DFT results

PtVS4 (Cm), parallel spin alignment
functional: LDA (VWN)
net magnetization: 0.13 μB per atom

Bi2Zn2Ba (I4/mmm)
functional: r2SCAN meta-GGA
unit-cell parameter a: 5.073 Å
cell length c: 11.02 Å
ρ_calc: 8.031 g/cm^3
mean nearest-neighbor separation: 2.910 Å
shortest Bi nearest-neighbour distance: 2.966 Å
largest Bi–ligand distance in the first coordination shell: 2.966 Å

Nb7W (I4/mmm)
functional: HSE06 hybrid DFT
remark: doubtful: the k-mesh, or the interpolation on it, may be too coarse
G_Hill: 30.07 GPa
isotropic Young's modulus in the Voigt–Reuss–Hill (VRH) scheme: 85.86 GPa
elastic stiffness c11: 230.9 GPa
elastic stiffness c12: 213.4 GPa
elastic stiffness c44: 21.52 GPa

WNb5C3N3 (P3m1)
functional: PET-OMat-S (machine-learned potential)
ΔH_f: -0.64 eV per atom